GdLa2O3 (P-3m1), (10-10) surface, 9.2 Å film by r2SCAN → density of states within about 0.2 eV of the Fermi energy 0.305 states/eV per atom, DOS spin polarization near E_F 13.02 %
Nb2V3Al (P63/mmc), (10-10) surface, 4.2 Å film by SG4 → density of states within about 0.2 eV of the Fermi energy 1.355 states/eV per atom
TiNbMo5 (Fmm2), (100) surface, 7.9 Å film by r2SCAN+SOC → density of states within about 0.2 eV of the Fermi energy 1.022 states/eV per atom
HfPdAu2 intermetallic (Pmmn, no. 59), (001) facet, 10.0 Å thick film by HISS → density of states within about 0.2 eV of the Fermi energy 0.407 states/eV per atom
MnCo3Ga4 intermetallic (P4/mmm, no. 123), (110) facet, 7.9 Å thick film by r2SCAN → density of states within about 0.2 eV of the Fermi energy 0.463 states/eV per atom, DOS spin polarization near E_F -18.00 %, highest spin magnetic moment among all atomic sites 3.999 μ_B
Ba5Zn4Ga intermetallic (P4/mmm, no. 123) by r2SCAN+SOC → density of states within about 0.2 eV of the Fermi energy 0.703 states/eV per atom
BaMgIn3 intermetallic (I-4m2, no. 119), (100) facet, 4.8 Å thick film by vdW-DF-C09 → density of states within about 0.2 eV of the Fermi energy 0.458 states/eV per atom
BaNi2Ga2 (I4/mmm), (100) surface, 8.3 Å film by HSEsol → density of states within about 0.2 eV of the Fermi energy 0.432 states/eV per atom
BaNiSi (Cmce), (001) surface, 11.3 Å film by BEEF-vdW → density of states within about 0.2 eV of the Fermi energy 0.849 states/eV per atom
lanthanum scandium germanide La2ScGe2 (P4/mbm, no. 127) by r2SCAN → density of states within about 0.2 eV of the Fermi energy 0.763 states/eV per atom
Au (R-3m), (0001) surface, 7.1 Å film by optPBE-vdW → density of states within about 0.2 eV of the Fermi energy 0.323 states/eV per atom
Pd5Au7 intermetallic (C2/m, no. 12), (100) facet, 19.3 Å thick film by r2SCAN+SOC → density of states within about 0.2 eV of the Fermi energy 0.499 states/eV per atom
Cu2Al intermetallic, (001) thin film, approximately 8 Å in thickness, {0001}-oriented in the parent hexagonal frame, tin in place of the outermost aluminum by PBEsol → density of states within about 0.2 eV of the Fermi energy 0.361 states/eV per atom
Rh4PtAl5 intermetallic (P4/mmm, no. 123), (110) facet, 4.2 Å thick film by HSE06 → density of states within about 0.2 eV of the Fermi energy 0.320 states/eV per atom
RuPt intermetallic (R-3m, no. 166), (11-20) facet, 4.1 Å thick film by r2SCAN → density of states within about 0.2 eV of the Fermi energy 1.744 states/eV per atom
ZrIrPdAl (F-43m), (110) surface, 6.7 Å film by r2SCAN+rVV10 → density of states within about 0.2 eV of the Fermi energy 0.537 states/eV per atom
CrRu3 intermetallic (Imm2, no. 44) by HSE06 → density of states within about 0.2 eV of the Fermi energy 0.792 states/eV per atom, average Fermi velocity 5.023 10⁵ m/s
Ti5As2S (Pbam), (100) surface, 10.2 Å film by HSE06 → density of states within about 0.2 eV of the Fermi energy 0.391 states/eV per atom
titanium copper hydride Ti2CuH2 (I4/mmm, no. 139), (100) facet, 7.8 Å thick film by optB88-vdW → density of states within about 0.2 eV of the Fermi energy 0.702 states/eV per atom
Rh6CoPt2 intermetallic, (100) thin film, film thickness ~11 Å, plane indexed on the ordered lattice, Ir replacing the outermost Rh atoms by r2SCAN → density of states within about 0.2 eV of the Fermi energy 1.249 states/eV per atom, DOS spin polarization near E_F 2.24 %, highest spin magnetic moment among all atomic sites 2.309 μ_B
cobalt aluminum silicide Co3AlSi5 (C2/c, no. 15), (110) facet, 9.7 Å thick film by r2SCAN+rVV10 → density of states within about 0.2 eV of the Fermi energy 0.543 states/eV per atom
LaInAl (P-6m2) by AM05 → density of states within about 0.2 eV of the Fermi energy 0.507 states/eV per atom, average Fermi velocity 5.023 10⁵ m/s
titanium gallium oxide Ti3GaO (Cmcm, no. 63) by PBEsol → density of states within about 0.2 eV of the Fermi energy 0.648 states/eV per atom, VRH shear modulus G 80.28 GPa, Young's modulus (Voigt–Reuss–Hill average) 207.2 GPa, Poisson's ratio (Voigt–Reuss–Hill average) 0.291, longitudinal sound velocity v_l (polycrystalline) 6.858 km s⁻¹, polycrystalline transverse sound velocity 3.726 km s⁻¹
RhSn2 intermetallic (I4/mcm, no. 140), (101) facet, 4.2 Å thick film by r2SCAN+SOC → density of states within about 0.2 eV of the Fermi energy 0.623 states/eV per atom
Nb3W intermetallic (R-3m, no. 166), (0001) facet, 3.7 Å thick film by LDA → density of states within about 0.2 eV of the Fermi energy 1.151 states/eV per atom
(010) ordered Sb2Se1.5Te1.5 surface (Immm, no. 71), 9.1 Å thick film by r2SCAN → density of states within about 0.2 eV of the Fermi energy 0.503 states/eV per atom
lanthanum antimonide La3Sb (Pm-3m, no. 221), (311) facet, 8.9 Å thick film by r2SCAN+SOC → density of states within about 0.2 eV of the Fermi energy 1.211 states/eV per atom
NiAl3 (Pnma), (001) surface, 7.2 Å film by PBEsol → density of states within about 0.2 eV of the Fermi energy 0.355 states/eV per atom
VRh5 intermetallic, (010) thin film, thickness ~11 Å, Ir replacing the outermost Rh atoms by TM → density of states within about 0.2 eV of the Fermi energy 0.972 states/eV per atom
Mg3Hf2 (R-3m), (11-20) surface, 9.5 Å film by PBEsol → density of states within about 0.2 eV of the Fermi energy 0.772 states/eV per atom
titanium vanadium carbide TiVC (R3m, no. 160), (11-20) facet, 4.5 Å thick film by PBEsol → density of states within about 0.2 eV of the Fermi energy 0.949 states/eV per atom
ruthenium iridium silicide RuIr2Si2 (P-3m1, no. 164), (11-20) facet, 11.9 Å thick film by OFR2 → density of states within about 0.2 eV of the Fermi energy 0.705 states/eV per atom